PBEsol gives orthorhombic MgSn₂As₂ (space group No. 36) (+2% uniaxial strain parallel to [100]) a first-shell As bond distance (max.) of 3.100 angstrom and a mean transverse strain ε_trans of -0.885 %.
HSE06 gives triclinic Fe₃As₂O₈ (space group No. 2) (+2% (001) biaxial strain) a first-shell As bond distance (max.) of 1.708 angstrom and a perpendicular strain ε_⊥ along the (001) normal of -1.689 %.
r²SCAN predicts that orthorhombic Al₃Sb₂As (space group No. 63) has a first-shell As bond distance (max.) of 2.767 angstrom.
r²SCAN gives Al8N2P4SbAs (space group Fmm2) (+3% uniaxial strain along [001]) a first-shell As bond distance (max.) of 2.429 angstrom and a mean transverse strain ε_trans of -0.901 %.
PBEsol predicts that orthorhombic ordered Ga₀.₅Al₀.₅P₀.₅As₀.₅ (space group No. 25) has a first-shell As bond distance (max.) of 2.438 angstrom.
r²SCAN predicts that monoclinic Ga₂Al₄N₃As₃ (space group No. 8) (-1% uniaxial strain parallel to [010]) has a first-shell As bond distance (max.) of 2.492 angstrom and a mean transverse strain ε_trans of 0.311 %.
r²SCAN gives orthorhombic ordered In₀.₆Al₀.₄Sb₀.₄As₀.₆ (space group No. 44) (+3% (010) biaxial strain) a first-shell As bond distance (max.) of 2.702 angstrom and a perpendicular strain ε_⊥ along the (010) normal of -1.700 %.
PBEsol predicts that UAs2 (space group Pnma) (+3.6% biaxial strain in the (100) plane) has a first-shell As bond distance (max.) of 3.134 angstrom and a perpendicular strain ε_⊥ along the (100) normal of -4.589 %.
r²SCAN predicts that monoclinic HfZrTiNi₄As₃P (space group No. 6) (-1% (001) biaxial strain) has a first-shell As bond distance (max.) of 2.768 angstrom and a perpendicular strain ε_⊥ along the (001) normal of 0.764 %.
r2SCAN+D3(BJ) gives monoclinic C₄H₆As₁₀ (space group No. 14) (pressure: 1 GPa) a first-shell As bond distance (max.) of 1.923 angstrom and a volume strain ε_V of -7.627 %.
HSE06 gives In3Al2As2Sb3 (space group Cm) (-1% biaxial strain in the (001) plane) a first-shell As bond distance (max.) of 2.671 angstrom and a perpendicular strain ε_⊥ along the (001) normal of 0.844 %.
r²SCAN predicts that orthorhombic ordered In₀.₇₅Ga₀.₂₅As₀.₅Sb₀.₅ (space group No. 25) (+3% (001) biaxial strain) has a first-shell As bond distance (max.) of 2.693 angstrom and a perpendicular strain ε_⊥ along the (001) normal of -3.278 %.
r²SCAN gives orthorhombic Ba₃BiAs₄ (space group No. 71) (+0.75% uniaxial strain parallel to [001]) a first-shell As bond distance (max.) of 2.447 angstrom and a mean transverse strain ε_trans of -0.224 %.
r²SCAN gives orthorhombic VNiAs (space group No. 62) (+1% uniaxial strain parallel to [100]) a first-shell As bond distance (max.) of 2.640 angstrom and a mean transverse strain ε_trans of -0.288 %.
PBEsol gives orthorhombic ordered AlP₀.₅As₀.₅ (space group No. 31) (-2.4% uniaxial strain parallel to [010]) a first-shell As bond distance (max.) of 2.465 angstrom and a mean transverse strain ε_trans of 0.631 %.
r2SCAN+D3(BJ) predicts that monoclinic Sb₂As₂Te₃ (space group No. 6) (pressure: 3 GPa) has a first-shell As bond distance (max.) of 3.115 angstrom and a volume strain ε_V of -6.541 %.
r²SCAN gives orthorhombic In₃As₂Sb (space group No. 71) (+3% (001) biaxial strain) a first-shell As bond distance (max.) of 3.020 angstrom and a perpendicular strain ε_⊥ along the (001) normal of -2.773 %.